Calculated properties

formula & symmetry & system & method & remark & zinc-67 hyperfine interaction along the principal axis of weakest coupling [MHz] & intermediate-magnitude principal value of the ⁶⁷Zn hyperfine tensor [MHz] & largest-magnitude principal value of the ⁶⁷Zn hyperfine tensor [MHz] \\
\hline
wurtzite ZnO & P63mc & Ag on Zn's site next to Si on Zn's site, charge +2, spin 1/2, about C1 symmetry, nucleus: Zn with 4 O at 1.96 to 1.98 Å, 3.1 Å from the atom with the most spin & hybrid DFT (HSE06) & the isotropic part lacks core polarization & -5.33 & -6.09 & -9.36 \\